Task: estimate the r²SCAN+rVV10//rev-vdW-DF2 result for the Langmuir–Hinshelwood step acac(a) + CH₃OH(a) → Hacac(a) + CH₃O(a) over Ru(101̄5) (Hacac: acetylacetone (enol), acac: acetylacetonate) (remark: the same calculation in rev-vdW-DF2 missed its lab check; a lower minimum lies just before the saddle).
Answer: E_act vs. separately adsorbed reactants 0.35 eV

Task: estimate the r²SCAN+rVV10//rev-vdW-DF2 result for the CH₂C(CH)CH₂ + O → CH₂C(C)CH₂ + OH reaction with all species adsorbed on Mo(111) (remark: the same calculation in rev-vdW-DF2 missed its lab check).
Answer: E_act vs. separately adsorbed reactants 0.87 eV